DFT results

| compound | space group | case | functional | remark | result |
|---|---|---|---|---|---|
| the reaction MoO2(C2H5)F* → MoO2F* + C2H5* on Mo(110) | - | - | rev-vdW-DF2 | this method puts whole depositions too far uphill | ΔEr (each adsorbed species calculated separately) -0.51 eV |
| CdTe | F-43m | in shear on (111) along [11-2], other stresses relaxed | r2SCAN meta-GGA | - | energy increase ΔE relative to the unsheared crystal at 1.4% shear strain 0.2 meV atom⁻¹; energy increase ΔE relative to the unsheared crystal at 3.5% shear strain 1.4 meV atom⁻¹; energy increase ΔE relative to the unsheared crystal at 7% shear strain 5.2 meV atom⁻¹; energy increase ΔE relative to the unsheared crystal at 10.5% shear strain 11.3 meV atom⁻¹; energy increase ΔE relative to the unsheared crystal at 14% shear strain 19.3 meV atom⁻¹; energy increase ΔE relative to the unsheared crystal at 17.5% shear strain 28.8 meV atom⁻¹ |